Calculated properties

| Formula | Theory | Remark | Site-to-site jump frequency per path along the second-easiest direction at 25 °C [s⁻¹] | Site-to-site jump frequency per path along the second-easiest direction at 100 °C [s⁻¹] | Site-to-site jump frequency per path along the second-easiest direction at 250 °C [s⁻¹] | Site-to-site jump frequency per path along the second-easiest direction at 400 °C [s⁻¹] |
|---|---|---|---|---|---|---|
| one adsorbed F atom on an W(100) substrate | transition-state theory on PBEsol | the same calculation in r2SCAN+rVV10 missed its lab check on barriers; the prefactor is assumed, and may be tenfold off | 2e+08 | 2e+09 | 3e+10 | 1.4e+11 |
| single In adatom on Si(100)-(2×1), with one OH and one H on each dimer, and every OH on the same side of the row | transition-state theory on rev-vdW-DF2 with r2SCAN+rVV10's prefactor | the same calculation in r2SCAN+rVV10 missed its lab check on barriers | 170 | 16000 | 2.9e+06 | 5.3e+07 |
| a single Mn adatom on bare cubic TaN(100), distorted | transition-state theory on RPBE with rev-vdW-DF2's prefactor | the same calculation in r2SCAN+rVV10 missed its lab check on barriers; a soft, vacancy-free slab, unlike the real crystal; the prefactor is assumed, and may be tenfold off | 4.5e+06 | 6.2e+07 | 1.2e+09 | 6.6e+09 |
| one adsorbed Rh atom on the bare (110) surface of GaAs | transition-state theory on PBEsol with r2SCAN+rVV10's prefactor | the same calculation in r2SCAN+rVV10 missed its lab check on barriers; it lies within the top layers, so is no ordinary adatom; the saddle lies beneath the surface | 6.8e-07 | 0.0034 | 54 | 12000 |